DFT results

According to HSE06 + spin-orbit coupling, holes in the valence band of chalcopyrite MgSnP2 has a Seebeck coefficient (1e+18 cm⁻³ doping, 900 K) of 716 uV/K, a Seebeck coefficient (1e+19 cm⁻³ doping, 900 K) of 518 uV/K, a Seebeck coefficient (1e+20 cm⁻³ doping, 900 K) of 324 uV/K and a Seebeck coefficient (1e+21 cm⁻³ doping, 900 K) of 149 uV/K.
At the r2SCAN + spin-orbit coupling level, holes in KNaSe in Pnma shows a Seebeck coefficient (1e+18 cm⁻³ doping, 900 K) of 765 uV/K, a Seebeck coefficient (1e+19 cm⁻³ doping, 900 K) of 567 uV/K, a Seebeck coefficient (1e+20 cm⁻³ doping, 900 K) of 370 uV/K and a Seebeck coefficient (1e+21 cm⁻³ doping, 900 K) of 181 uV/K.